First-principles data

According to r2SCAN+SOC, hexagonal Ca-La-Ag compound CaLa2Ag6 (P6/mmm, No. 191) (remark: doubtful: it includes the strain energy of another functional's geometry) has a formation enthalpy of -0.27 eV/atom.
At the mBEEF level, W4Se6TeS (P1) (remark: doubtful: it includes the strain energy of another functional's geometry) shows a formation enthalpy of -0.35 eV/atom.
At the GGA-PBEsol level, monoclinic titanium molybdenum arsenide (TiMo3As8) (Pm, No. 6) shows a formation enthalpy of -0.27 eV/atom.
According to optB88-vdW, Sb2InSn (P4/mmm) has a formation enthalpy of 0.03 eV/atom.
At the MS0 level, Cd3MgS2Te2 (R3m) (remark: doubtful: it includes the strain energy of another functional's geometry) shows a formation enthalpy of -0.67 eV/atom.
At the PET-OMat-S (machine-learned potential) level, monoclinic La-Pd-Ir-Sn compound La4PdIrSn8 (Cm, No. 8) shows a formation enthalpy of -0.72 eV/atom.
According to r²SCAN, Ca4NiCo3 (Pmm2) (remark: doubtful: it includes the strain energy of another functional's geometry) has a formation enthalpy of 0.17 eV/atom.
According to r²SCAN, cubic krypton difluoride (Fm-3m, No. 225) (remark: doubtful: it includes the strain energy of another functional's geometry) has a formation enthalpy of 0.78 eV/atom. Experiment gives KrF2 (solid) a formation enthalpy of 15.5 kJ/mol (298 K).
According to rev-vdW-DF2, cubic Ag-Ga compound AgGa (Pm-3m, No. 221) has a formation enthalpy of 0.06 eV/atom.
At the GGA-PBEsol level, rhombohedral ordered ZnGa1.5Al0.5O4 (R-3m, No. 166) shows a formation enthalpy of -2.09 eV/atom.
At the vdW-DF3-opt2 level, monoclinic Au-Zn-In compound Au8Zn2In (C2/m, No. 12) (remark: doubtful: it includes the strain energy of another functional's geometry) shows a formation enthalpy of -0.13 eV/atom.
At the r²SCAN level, In2CuVS4 (Amm2) shows a formation enthalpy of -0.61 eV/atom.
At the GGA-PBEsol level, tetragonal Ti-Ni-Au compound TiNi2Au (P4/mmm, No. 123) shows a formation enthalpy of -0.31 eV/atom.
At the HSE level, tetragonal yttrium tantalum germanide (YTaGe) (P4/nmm, No. 129) shows a formation enthalpy of -0.71 eV/atom.
At the SOGGA11 level, orthorhombic ordered In0.75Ga0.25As0.75Sb0.25 (Amm2, No. 38) shows a formation enthalpy of -0.12 eV/atom.
At the r²SCAN level, monoclinic Co-Au-In compound Co3Au3In2 (Pm, No. 6) shows a formation enthalpy of 0.09 eV/atom.
According to HSE, tetragonal Y-Fe-Ga compound YFeGa (P4/nmm, No. 129) (remark: doubtful: it includes the strain energy of another functional's geometry) has a formation enthalpy of 0.03 eV/atom.
At the GGA-PBEsol level, monoclinic Zn3Sn3Se5Te (C2/m, No. 12) shows a formation enthalpy of -0.33 eV/atom.
At the r²SCAN level, MnNi5Cu2 (I4/mmm) (remark: doubtful: it includes the strain energy of another functional's geometry) shows a formation enthalpy of -0.07 eV/atom.
According to PET-OMAD-S (machine-learned potential), monoclinic ordered HfS1.5Se0.5 (Pm, No. 6) (remark: doubtful: it includes the strain energy of another functional's geometry) has a formation enthalpy of -1.54 eV/atom.
According to r2SCAN+SOC, Ru7Pb3 (C2/m) (remark: doubtful: it includes the strain energy of another functional's geometry) has a formation enthalpy of 0.60 eV/atom.
According to r²SCAN, Mg3VO4 (Cmmm) has a formation enthalpy of -2.83 eV/atom.
According to DFT-LDA, monoclinic calcium tantalum oxide (CaTaO2) (C2/m, No. 12) (remark: doubtful: it includes the strain energy of another functional's geometry) has a formation enthalpy of -2.46 eV/atom.
At the N12 level, W3CAs (Cmcm) shows a formation enthalpy of 0.03 eV/atom.